Simulation summary

[DFT (r2SCAN)] CuI (F-43m), in tension along [110], other stresses relaxed: distance between the Cu-I neighbours that the load stretches most (at 12.5% tensile strain) = 2.706 Å, distance between the Cu-I neighbours that the load stretches most (at 15% tensile strain) = 2.739 Å